According to r2SCAN, an O vacancy in amorphous In-Zn oxide (In:Zn = 1:1) (162-atom sample no. 2) (remark: a learned potential made the glass; not checked against measurements) has a long-range migration barrier from the deepest site (charge +2) of 1.29 eV.